Computed values

| formula | system | theory | minimum Zr bond length at the lowest-energy domain-wall site [Å] | Zr Bader charge at the energetically favoured wall site [e] | shortest bond distance around Zr in the more stable domain [Å] | Bader charge of Zr in its preferred domain [e] |
|---|---|---|---|---|---|---|
| Zr_Ga at the 180° (21-30) domain wall in wurtzite GaN | IDB*-type boundary kinked every 2½ cells, advancing by displacement of its kinks, defect in the +1 charge state, 87 Å² of wall per defect | r²SCAN+rVV10 | 2.03 | 2.32 | 2.05 | 2.31 |